Calculated properties

DFT-PBEsol gives the (211) face of cubic LaO (lanthanum monoxide) (Fm-3m, No. 225) a surface energy of 1.24 J m-2.

r2SCAN+rVV10 predicts that the (001) surface of In2AlSb3 (I-4m2) has a surface energy of 0.73 J m-2.

DFT-PBEsol gives the (11-1) face of monoclinic LiZr3TaN6 (lithium zirconium tantalum nitride) (C2, No. 5) a surface energy of 1.10 J m-2.

DFT-r2SCAN gives the (10-11) face of rhombohedral Mn4AlSi3 (manganese aluminum silicide) (R3, No. 146) a surface energy of 1.78 J m-2.

DFT-r2SCAN gives the (41-50) face of rhombohedral OsSi7 (osmium silicide) (R-3, No. 148) a surface energy of 1.33 J m-2.

r2SCAN+U gives the (100) face of orthorhombic VO (vanadium monoxide) (Pmmn, No. 59) a surface energy of 2.03 J m-2.

DFT-r2SCAN predicts that the orthorhombic TlTa3O8F2 (111) surface (Cmmm, No. 65) (remark: perhaps lowered by a distortion) has a surface energy of 0.89 J m-2.

DFT-r2SCAN gives the (10-10) surface of Mg7Cd3Se2S8 (P3m1) a surface energy of 0.52 J m-2.

DFT-r2SCAN predicts that the (110) face of cubic ZrNb7 intermetallic (Im-3m, No. 229) has a surface energy of 2.05 J m-2.

r2SCAN+rVV10 gives the (231) surface of In4Se (I4/m) (remark: perhaps lowered by a distortion) a surface energy of 0.36 J m-2.

DFT-PBEsol predicts that the (331) face of cubic NiGa2 intermetallic (Fm-3m, No. 225) (no spin) has a surface energy of 1.39 J m-2.

r2SCAN+rVV10 predicts that the tetragonal BaAg2SiTe4 (301) surface (I-42m, No. 121) (remark: perhaps lowered by a distortion) has a surface energy of 0.47 J m-2.

DFT-r2SCAN gives the (101) surface of Cu3Mg4Hg4Ga3Te14 (C222) a surface energy of 0.29 J m-2.

r2SCAN+rVV10 gives the orthorhombic Mg8GeSb (113) surface (Pmmm, No. 47) a surface energy of 0.67 J m-2.

DFT-r2SCAN predicts that the (0001) surface of CsSc2TaO6 (R-3) has a surface energy of 0.27 J m-2.

DFT-r2SCAN predicts that the monoclinic Ag2AuGe2Si3P6 (22-1) surface (Cm, No. 8) (remark: may be polar) has a surface energy of 1.01 J m-2.